DFT results

Crystal; Symmetry; Method; Vzz at the Ir nucleus [×10²¹ V/m²]
IrTa7; Pm-3, #200; DFT-r2SCAN; 0.00